DFT results

According to GGA-PBEsol, a (11-20)-oriented CdS5Zn4 surface (R3m, No. 160) (3.8 Å slab) has a CBM depth below vacuum of 3.50 eV.
According to TPSS, a (100)-oriented Al3As3Ga2P2 surface (Imm2, No. 44) (4.0 Å slab) has a CBM depth below vacuum of 3.56 eV.
At the HSE level, a (111)-oriented vacancy-ordered double perovskite Cl6Cs2Te surface (Fm-3m, No. 225) (18.7 Å slab) shows a CBM depth below vacuum of 3.10 eV.
According to HSE06+D3(BJ), a (001)-oriented baddeleyite-type HfO2 surface (10.6 Å slab) has a CBM depth below vacuum of 2.36 eV. Measurements on HfO2 (phase not stated) find an electron affinity of 2.5 eV.
According to GGA-PBE, a (010)-oriented AlInN2 surface (Pmc21, No. 26) (17.4 Å slab) has a CBM depth below vacuum of 4.18 eV.
According to HSE, a 2D form of Cl3Cr (C2/m, No. 12) (1L) has a CBM depth below vacuum of 4.43 eV.
According to r2SCAN+D3(BJ), a 2D form of Sb2Se2Te (R3m, No. 160) (2-layer-thick film) (remark: doubtful) has a CBM depth below vacuum of 5.01 eV.
At the PBE+D3(BJ) level, a (11-20)-oriented MgO4Zn3 surface (P3m1, No. 156) (4.9 Å slab) shows a CBM depth below vacuum of 3.36 eV.
At the DFT-LDA level, a (11-20)-oriented Hg2SeTe surface (P3m1, No. 156) (4.4 Å slab) shows a CBM depth below vacuum of 3.95 eV.
According to DFT-LDA, a (100)-oriented Si3Sn surface (P2/m, No. 10) (film thickness: 5.7 Å, termination: H) has a CBM depth below vacuum of 3.77 eV.
At the DFT-LDA level, the (11-20) surface of In2NP (P3m1) (9.7 Å film) shows a CBM depth below vacuum of 5.02 eV.
According to DFT-LDA, the (110) surface of ZnSnSb2 (I-42d) (8.8 Å film) has a CBM depth below vacuum of 4.65 eV.